According to PBEsol on HSE06 geometries, a Tc-on-Ga substitution in monoclinic gallium oxide (charge +1, spin 3/2, on the Ga site with 6 O at a mean 2.00 Å, about Cs symmetry, nucleus: Tc with 6 O at 1.97 to 2.05 Å, part of the defect and with the most spin) (remark: not checked against measurements) has an eQV_zz/h for the technetium-99 nucleus of -11.9 MHz.
At the DD-PBE0 on HSE06 geometries level, technetium incorporated on the aluminum sublattice (Tc_Al) in alpha-Al2O3 [R-3c] (charge +1, spin 3/2, about C3 symmetry, nucleus: Tc with 6 O at 1.96 to 2.00 Å, part of the defect and with the most spin) (remark: not checked against measurements) shows an eQV_zz/h for the technetium-99 nucleus of -2.51 MHz.